Computed values

At the PBE+rVV10L+U level, AgCrTe2 in R3m shows a magnetic moment of 0.75 μB/atom. According to GGA-PBEsol, NiO in R-3m ((11-20) biaxial strain, ε = -1.2%) has a magnetic moment of 0.00 μB/atom.